r²SCAN+rVV10 gives the ligand transfer F* + CF3COOH → CF3COO* + HF, which hands CF3COO to a top Zn atom (originally bonded to 4 F and 1 O) on fluorinated wurtzite ZnO(101̄0) with 11.9 F/nm² (simulation cell with a 1.34 nm² cross-section parallel to the surface) (remark: the saddle may be that of another motion; the surface is metastable, as it has a lower form) a net Bader charge on the reacting F atom at the saddle point of -0.75 e and a net Bader charge on the reacting H atom at the saddle point of 0.72 e.